Calculated properties

isomerization of the cyclic adsorbate cyclo[C(O)CCHCHCCCH₂CH₂]* to ring-opened CHCHCC(O)CH₂CH₂CC* on Ir(100) by RPBE//rev-vdW-DF2 -> activation energy from the adsorbed reactant 0.88 eV
*CH₃CH₂OH → *CH₃CHOH + *H on CH₂CHCHCH₂*-precovered Ru(0001), 2.0 CH₂CHCHCH₂* nm⁻², cell cross-section 1.02 nm^2 by r2SCAN+rVV10//rev-vdW-DF2 (remark: the same calculation in rev-vdW-DF2 missed its lab check on clean surfaces' barriers) -> activation energy from the adsorbed reactant 0.70 eV, reverse activation barrier from the separately adsorbed products 1.00 eV
reaction MoCp2Cl2* → Mo(cyclo[CCHCHCHCH])CpCl2* + H* on Mo(110) precovered with 11.4 O per nm², cell cross-section 1.75 nm^2 by optB88-vdW//rev-vdW-DF2 (remark: the same calculation in rev-vdW-DF2 missed its lab check on clean surfaces' barriers; the layer has a lower arrangement that the search missed; the layer rearranges into a higher form than its reference, and a lower one may exist) -> activation energy from the adsorbed reactant 1.54 eV
the reaction Rh(C2H4)2(Cp)* → Rh(C2H4)(Cp)* + C2H4* on Rh(211) precovered with 1.7 (Cp) per nm², 1.78 nm² cell by optB88-vdW//rev-vdW-DF2 (remark: the same calculation in rev-vdW-DF2 missed its lab check on clean surfaces' barriers; the layer rearranges into a higher form than its reference, and a lower one may exist; an adsorbate's ring lies on the surface, and has nearly left its metal; an adsorbed state may be short-lived; the search may have missed a lower arrangement of the layer) -> activation energy from the adsorbed reactant 0.02 eV
reaction AlH3(N(CH3)3)* → AlH2(N(CH3)3)* + H* on Al-terminated θ-CuAl2(001) precovered with 1.1 iPr-amd per nm², 1.83 nm² cell, iPr-amd: N,N'-diisopropylacetamidinate by optB88-vdW//rev-vdW-DF2 (remark: the same calculation in rev-vdW-DF2 missed its lab check on clean surfaces' barriers; the saddle is mainly another motion than the bond's breaking) -> activation energy from the adsorbed reactant 0.65 eV, apparent activation energy relative to the gas-phase reactant -0.81 eV
the reaction Ru(cyclo[CH2CHCHCHCHCH])* → Ru* + cyclo[CH2CHCHCHCHCH]* on Al/Ru-terminated RuAl(110) by rev-vdW-DF2 (remark: this method missed its lab check; an adsorbate's ring lies on the surface, and has nearly left its metal; DFT didn't follow the whole path; further bonds break past the saddle) -> activation energy from the adsorbed reactant 1.27 eV